DFT results

RbLiO (space group Pnma, no. 62) was studied in r2SCAN meta-GGA, where its shear modulus G equals 13.3 GPa, its Young's modulus E equals 35.4 GPa, its Poisson's coefficient ν equals 0.33, its crystallographic density Dx equals 3.56 g/cm3, its bulk modulus equals 33.1 GPa and its universal anisotropy index A^U equals 5.6. Within r2SCAN meta-GGA, Sr4Pd2Ag5 (space group P2/m, no. 10) is found to have a CIELAB lightness L* of 77, a CIELAB a* of -2, a CIE b* of 5 and a C* of 6.